DFT results

Formula  Space group  Case  measured  Functional  Remark  Result
SrHfO3  Cmcm, #63  -  SrHfO3 (cubic perovskite, Pm-3m): band gap = 6.1 eV  GW (G0W0 from HSE06)  -  calculated band gap 5.09 eV
Mg2Pd2Al  Immm, #71  +1.5% strain applied along the [001] axis  -  LAK  -  density of states within about 0.2 eV of the Fermi level 0.362 states/eV per atom
Rb2HfBr6  Fm-3m, #225  -  -  PBEsol  without LO-TO splitting  highest zone-center phonon 203 cm-1
Ag7Cu  Fm-3m, #225  -  -  GFN1-xTB (tight binding)  -  shear modulus (Hill average) 23.44 GPa; Young's modulus (Hill average) 65.61 GPa; elastic constant C11 129.2 GPa; elastic constant C12 98.68 GPa; elastic constant C44 31.24 GPa; Poisson's ratio (Hill average) 0.400